crystal, space group, method, lattice parameter a [Å], cell length b [Å], unit-cell edge length c [Å], density ρ [g/cm³], ⟨dNN⟩ [Å]
TiTeSe4O12, P-1, DFT (r2SCAN), 4.817, 6.952, 8.622, 4.183, 1.747